Relaxed structures from a DFT study of these cases:
- bulk polar (Pca21) Hf0.5Zr0.5O2; ordered alloy, stress-free
- bulk rutile IrO2; stress-free
- a shorted capacitor of polar (Pca21) Hf0.5Zr0.5O2 (001) between O-ended IrO2(100) electrodes; 8 cation planes thick, ordered alloy, rutile IrO2 strained to fit the film, abrupt single-domain model

They can include metastable forms, forms that only their symmetry keeps from distorting, and reference structures, such as a clean host or a free molecule. Many lattices were held, and may come from another functional. Learned potentials proposed many of the starting structures, and made any amorphous part.

A periodic stack of film and electrode (24 Hf, 30 Ir, 153 O and 24 Zr atoms), relaxed in r2SCAN+rVV10 with its third lattice vector free:
231
Lattice="5.2453 0 0 0.0046 15.1053 0 1.8815 -1.529 32.3648" pbc="T T T"
O 3.544 11.164 0.72
O 0.887 1.473 0.816
O 0.882 11.551 0.813
O 4.035 6.228 0.896
O 1.44 6.314 0.945
O 1.478 8.911 0.881
O 4.123 3.686 0.964
O 3.995 13.755 1.065
O 3.605 1.175 1.214
O 4.16 8.738 1.19
O 1.353 14.063 1.199
O 1.477 3.805 1.355
Zr 2.845 5.119 2.268
Hf 0.225 7.436 2.257
Zr 2.669 10.101 2.309
Hf 5.205 2.493 2.436
Hf 5.282 12.668 2.388
Zr 2.651 -0.087 2.535
O 1.638 1.451 3.343
O 4.376 11.087 3.256
O 1.736 11.608 3.268
O 4.432 6.13 3.394
O 1.781 6.439 3.386
O 4.292 1.07 3.562
O 3.545 3.698 3.619
O 0.913 8.865 3.57
O 3.484 8.803 3.73
O 3.678 13.666 3.701
O 1.001 13.958 3.747
O 0.84 3.728 3.843
Zr 2.333 2.563 4.936
Hf 4.929 9.931 4.893
Hf 4.963 4.931 5.005
Zr 2.353 7.609 4.968
Zr 2.327 12.61 4.995
Hf 4.962 -0.109 5.061
O 3.244 10.982 5.795
O 0.594 11.556 5.796
O 3.228 0.929 5.876
O 0.663 1.452 5.949
O 3.269 5.986 5.868
O 0.647 6.504 5.888
O 1.282 8.942 6.206
O 3.95 3.572 6.265
O 1.321 3.881 6.315
O 3.943 8.602 6.255
O 3.919 13.632 6.263
O 1.296 13.936 6.288
Zr 2.598 -0.071 7.528
Hf 5.275 2.573 7.539
Zr 2.64 4.942 7.518
Hf 5.258 7.587 7.508
Zr 2.627 9.958 7.487
Hf 5.25 12.614 7.498
O 1.732 11.595 8.32
O 4.35 0.968 8.373
O 1.732 6.563 8.36
O 4.345 11.013 8.365
O 1.695 1.528 8.456
O 4.345 6.017 8.455
O 3.665 8.632 8.815
O 1.032 8.938 8.777
O 3.658 13.675 8.774
O 1.011 13.96 8.807
O 3.666 3.609 8.86
O 1.02 3.923 8.877
Hf 4.959 -0.083 10.035
Zr 2.36 7.549 10.045
Hf 4.953 9.942 10.029
Zr 2.342 12.629 10.025
Zr 2.31 2.601 10.102
Hf 4.926 4.919 10.112
O 3.24 0.941 10.835
O 5.855 6.542 10.893
O 3.256 10.998 10.908
O 5.84 11.554 10.876
O 0.647 1.485 11.038
O 3.249 5.964 11.009
O 1.314 8.906 11.307
O 3.934 13.662 11.258
O 1.282 13.952 11.323
O 3.954 8.628 11.386
O 3.932 3.576 11.466
O 1.303 3.931 11.453
Zr 2.57 -0.02 12.511
Hf 5.227 12.648 12.537
Hf 5.263 7.545 12.575
Zr 2.599 9.941 12.551
Hf 5.324 2.627 12.696
Zr 2.701 4.898 12.744
O 1.695 11.597 13.295
O 4.314 1.005 13.375
O 1.763 6.599 13.425
O 4.444 5.949 13.541
O 1.685 1.508 13.585
O 4.227 11.178 13.666
O 3.649 13.75 13.689
O 0.99 8.966 13.819
O 1.031 13.929 13.86
O 1.105 3.957 14.029
O 3.652 8.656 13.955
O 3.745 3.53 14.095
Zr 2.488 12.584 14.937
Hf 4.967 -0.021 14.994
Zr 2.324 7.56 15.127
Hf 4.902 9.894 15.169
Zr 2.304 2.519 15.342
Hf 4.914 4.805 15.345
O 3.237 5.909 15.84
O 1.051 11.306 15.913
O 3.259 0.901 16.029
O 5.82 1.443 16.067
O 3.986 13.677 16.111
O 1.079 8.806 16.275
O 3.65 11.23 16.314
O 6.034 6.315 16.372
O 1.33 13.798 16.359
O 1.156 3.779 16.568
O 3.797 8.649 16.565
O 3.809 3.594 16.79
Hf 5.195 12.543 17.357
Zr 2.291 10.09 17.468
Zr 2.599 -0.318 17.638
Zr 2.328 5.16 17.674
Hf 5.292 7.66 17.782
Hf 5.246 2.454 17.881
O 1.676 1.295 18.411
O 3.851 6.257 18.365
O 5.749 10.854 18.36
O 3.734 13.386 18.544
O 1.816 8.387 18.594
O 4.286 0.898 18.836
O 6.327 13.495 18.921
O 6.261 5.912 19.084
O 2.974 10.873 19.207
Ir 6.31 3.995 19.86
Ir 4.719 -0.829 20.038
Ir 2.806 1.862 19.985
Ir 3.056 9.032 20.116
Ir 1.313 11.704 20.057
Ir 4.657 6.765 20.165
O 3.1 -0.098 20.862
O 1.233 2.404 20.905
O 4.76 4.843 20.891
O 4.95 12.513 20.897
O 3.063 7.351 21.025
O 1.41 9.96 20.95
O 5.745 -0.082 21.527
O 3.9 2.413 21.542
O 2.292 12.503 21.543
O 4.065 9.929 21.556
O 2.15 4.864 21.708
O 5.711 7.427 21.663
Ir 2.13 -0.819 22.384
Ir 5.54 1.657 22.426
Ir 3.818 4.175 22.426
Ir 3.913 11.763 22.387
Ir 2.073 6.647 22.513
Ir 5.657 9.24 22.455
O 1.949 0.942 23.272
O 5.416 3.419 23.309
O 3.705 5.927 23.338
O 1.992 8.478 23.337
O 5.524 11.042 23.279
O 3.759 13.546 23.258
O 4.576 0.934 23.948
O 2.903 11.03 23.902
O 6.382 13.561 23.922
O 2.824 3.437 23.975
O 6.318 5.935 23.995
O 4.625 8.486 23.951
Ir 4.748 -0.839 24.806
Ir 2.947 1.648 24.818
Ir 6.43 4.147 24.826
Ir 4.709 6.699 24.822
Ir 3.02 9.256 24.796
Ir 6.54 11.785 24.786
O 3.112 -0.127 25.686
O 6.567 2.367 25.697
O 4.82 4.908 25.693
O 3.104 7.469 25.667
O 6.669 10.018 25.658
O 4.93 12.506 25.676
O 3.955 2.37 26.341
O 2.2 4.911 26.311
O 5.739 7.486 26.273
O 4.054 10.026 26.268
O 2.311 12.507 26.305
O 5.745 -0.135 26.353
Ir 2.073 6.706 27.148
Ir 5.641 9.266 27.141
Ir 2.13 -0.86 27.231
Ir 5.568 1.637 27.228
Ir 3.801 4.155 27.191
Ir 3.918 11.774 27.183
O 3.662 5.945 28.015
O 1.963 8.474 28.011
O 1.943 0.903 28.103
O 5.401 3.424 28.073
O 5.504 11.021 28.096
O 3.754 13.506 28.125
O 4.595 8.474 28.546
O 6.288 5.972 28.622
O 2.864 10.97 28.584
O 4.553 0.904 28.72
O 2.766 3.433 28.676
O 6.41 13.486 28.748
Ir 6.451 4.244 29.542
Ir 4.697 6.74 29.468
Ir 3.052 9.227 29.453
Ir 4.817 -0.837 29.622
Ir 2.954 1.69 29.593
Ir 6.623 11.718 29.613
O 4.813 4.992 30.449
O 3.089 7.515 30.419
O 6.574 2.496 30.512
O 6.76 9.891 30.477
O 3.269 -0.047 30.636
O 4.169 9.958 30.761
O 5.213 12.608 30.793
O 2.148 4.963 31.038
O 5.842 -0.054 31.114
O 5.679 7.428 31.052
O 2.558 12.283 31.107
O 3.775 2.514 31.218
Hf 6.978 8.541 32.188
Zr 4.253 11.24 32.223
Hf 6.877 -1.452 32.258
Zr 4.409 0.906 32.349
Hf 2.151 3.346 32.297
Zr 4.715 6.082 32.272

A periodic stack of film and electrode (24 Hf, 30 Ir, 153 O and 24 Zr atoms), relaxed in r2SCAN+rVV10 with its third lattice vector free:
231
Lattice="5.2453 0 0 0.0046 15.1053 0 0.3682 3.9181 32.3214" pbc="T T T"
Hf 5.25 14.835 0.041
Zr 2.556 2.447 0.069
O 0.772 1.49 0.692
O 3.282 5.997 0.669
O 3.494 0.72 0.771
O 0.595 6.475 0.762
O 1.611 8.786 1.076
O 1.402 11.386 1.07
O 4.2 13.295 1.12
O 4.033 3.521 1.235
O 1.389 3.905 1.152
O 4.254 9.16 1.269
O 1.489 13.948 1.327
Hf 0.118 7.684 2.346
Zr 2.732 5.013 2.415
Hf 0.189 2.615 2.455
Zr 2.692 9.953 2.458
Hf 0.345 12.634 2.607
Zr 2.853 15.028 2.562
O 1.973 1.614 3.186
O 4.465 6.047 3.229
O 1.814 6.634 3.241
O 4.49 11.055 3.219
O 4.609 0.936 3.273
O 1.915 11.595 3.486
O 3.831 3.642 3.72
O 1.186 3.959 3.724
O 3.787 8.652 3.727
O 1.156 9.016 3.658
O 3.924 13.662 3.773
O 1.282 14.047 3.841
Hf 5.075 5.003 4.947
Zr 2.498 2.645 5.004
Zr 2.447 7.63 4.975
Hf 5.089 10.03 4.974
Zr 2.515 12.698 5.117
Hf 5.121 15.043 5.06
O 3.354 0.93 5.746
O 3.339 5.981 5.742
O 0.74 1.615 5.768
O 0.708 6.637 5.789
O 3.407 11.021 5.821
O 0.726 11.67 5.844
O 1.433 9.027 6.247
O 4.073 3.629 6.251
O 1.43 3.993 6.263
O 4.078 8.664 6.278
O 4.081 13.697 6.339
O 1.425 14.06 6.345
Hf 0.185 2.659 7.522
Zr 2.797 5.007 7.528
Hf 0.191 7.688 7.53
Zr 2.817 10.006 7.551
Hf 0.192 12.692 7.594
Zr 2.813 15.069 7.576
O 1.931 1.655 8.276
O 4.566 6.017 8.28
O 1.929 6.695 8.299
O 1.944 11.707 8.309
O 4.568 16.085 8.314
O 4.543 11.047 8.381
O 3.861 3.639 8.774
O 1.223 4.008 8.799
O 3.873 8.663 8.844
O 1.222 9.049 8.837
O 3.866 13.707 8.86
O 1.232 14.067 8.85
Hf 5.114 5.009 10.038
Zr 2.495 2.633 10.059
Zr 2.469 7.702 10.099
Hf 5.095 10.011 10.121
Zr 2.495 12.673 10.106
Hf 5.104 15.038 10.083
O 0.724 1.603 10.824
O 3.362 5.992 10.759
O 0.751 6.648 10.894
O 3.372 11.014 10.903
O 0.728 11.691 10.853
O 3.377 16.063 10.859
O 4.077 3.64 11.266
O 1.416 3.981 11.322
O 4.067 8.649 11.414
O 1.432 9.056 11.407
O 4.076 13.703 11.402
O 1.431 14.05 11.358
Zr 2.77 5.048 12.521
Hf 0.144 2.627 12.557
Hf 0.194 12.684 12.635
Zr 2.783 15.025 12.618
Hf 0.241 7.733 12.67
Zr 2.859 10.02 12.724
O 1.876 1.625 13.276
O 4.535 6.056 13.362
O 1.947 6.683 13.397
O 1.95 11.736 13.377
O 4.611 11.027 13.455
O 4.438 16.184 13.564
O 3.83 3.679 13.716
O 1.212 3.962 13.854
O 3.853 13.699 13.947
O 1.193 14.091 13.882
O 3.947 8.626 13.984
O 1.292 9.069 13.978
Zr 2.525 2.607 15.015
Hf 5.081 4.997 15.02
Zr 2.455 12.663 15.214
Hf 5.007 14.98 15.212
Zr 2.506 7.685 15.273
Hf 5.083 9.948 15.316
O 3.372 10.999 15.836
O 0.97 6.397 15.905
O 1.115 16.444 15.92
O 3.944 3.728 16.15
O 3.641 6.172 16.209
O 0.896 11.455 16.241
O 1.158 13.935 16.339
O 3.727 16.355 16.281
O 1.314 3.81 16.381
O 1.287 8.834 16.498
O 3.849 13.767 16.524
O 3.916 8.704 16.574
Hf 5.187 2.591 17.435
Zr 2.351 15.253 17.52
Hf 5.215 7.314 17.577
Zr 2.614 4.857 17.687
Zr 2.53 10.13 17.766
Hf 5.45 12.734 17.835
O 3.922 11.392 18.398
O 0.538 16.05 18.378
O 1.668 6.409 18.48
O 3.715 3.443 18.585
O 1.933 13.612 18.627
O 4.239 5.983 18.863
O 5.286 8.693 18.863
O 1.037 3.6 18.974
O 1.133 11.167 19.041
O 2.722 8.749 19.231
O 2.915 16.169 19.255
O 4.586 13.716 19.375
Ir 4.658 4.345 20.124
Ir 2.831 6.911 20.117
Ir 1.232 16.926 20.136
Ir 2.929 14.381 20.231
Ir 1.126 9.425 20.256
Ir 4.691 11.889 20.257
O 4.862 2.599 21.018
O 3.016 5.097 20.961
O 1.328 15.175 21.05
O 1.324 7.682 21.126
O 4.794 10.134 21.127
O 3.079 12.618 21.101
O 0.43 5.138 21.61
O 2.199 17.709 21.645
O 3.913 7.6 21.651
O 2.202 10.159 21.727
O 3.951 15.176 21.701
O 0.448 12.639 21.77
Ir 2.031 4.374 22.503
Ir 0.274 6.87 22.543
Ir 3.818 16.977 22.513
Ir 3.786 9.376 22.582
Ir 2.082 11.913 22.603
Ir 0.326 14.453 22.558
O 3.646 3.642 23.38
O 1.889 6.126 23.405
O 5.396 8.632 23.444
O 1.942 13.714 23.432
O 5.427 16.242 23.393
O 3.686 11.16 23.465
O 1.026 3.637 24.038
O 4.507 6.116 24.042
O 2.807 16.249 24.041
O 2.781 8.634 24.067
O 1.068 11.183 24.09
O 4.578 13.724 24.073
Ir 4.643 4.344 24.917
Ir 2.895 6.855 24.92
Ir 1.182 9.402 24.932
Ir 4.711 11.943 24.944
Ir 2.956 14.467 24.924
Ir 1.176 16.967 24.918
O 3.028 5.076 25.807
O 1.278 7.609 25.758
O 4.81 10.147 25.768
O 3.094 12.694 25.788
O 1.331 15.193 25.788
O 4.785 17.671 25.792
O 0.395 5.085 26.423
O 3.89 7.625 26.425
O 2.212 10.182 26.418
O 0.492 12.686 26.445
O 3.956 15.174 26.442
O 2.15 17.681 26.465
Ir 1.993 4.357 27.324
Ir 5.514 6.896 27.267
Ir 3.828 9.419 27.285
Ir 2.118 11.956 27.303
Ir 0.344 14.454 27.314
Ir 3.768 16.936 27.328
O 5.476 8.691 28.021
O 1.878 6.171 28.128
O 3.742 11.212 28.143
O 3.618 3.602 28.168
O 1.995 13.75 28.194
O 5.38 16.193 28.184
O 0.926 3.653 28.798
O 4.557 6.2 28.827
O 2.892 8.773 28.831
O 1.164 11.195 28.792
O 4.624 13.7 28.83
O 2.771 16.251 28.866
Ir 2.916 6.973 29.594
Ir 4.806 11.907 29.64
Ir 4.603 4.465 29.709
Ir 3.033 14.452 29.745
Ir 1.092 17.006 29.663
Ir 1.439 9.574 29.855
O 2.987 5.259 30.599
O 4.907 10.121 30.572
O 3.251 12.646 30.64
O 1.389 7.74 30.744
O 1.502 15.332 30.805
O 4.631 17.744 30.761
O 3.947 7.624 31.143
O 0.77 12.445 31.129
O 1.912 17.979 31.193
O 4.105 15.015 31.498
Zr 2.484 11.208 31.882
Hf 5.335 8.767 32.123
Zr 3.016 16.623 32.118
Hf 0.544 14.04 32.203
